First-principles data

When the reaction Ir(C2H4)2(acac)* → Ir(C2H4)2* + acac* on Ir(111) precovered with 5.0 C2H5 per nm² (1.61 nm² cell, acac: acetylacetonate) is calculated with rev-vdW-DF2 (remark: the barrier may be too high, as the path starts above the reactants' lowest state; DFT didn't follow the whole path), the Ir-O bond length in the transition state (breaking bond) is 2.23 Å, the imaginary frequency of the transition state (magnitude, rigid slab) is 82 cm⁻¹, the net adsorbate charge at the transition state from Bader analysis is -0.07 e and the E_ZPE(TS) − E_ZPE(IS) is -0.02 eV.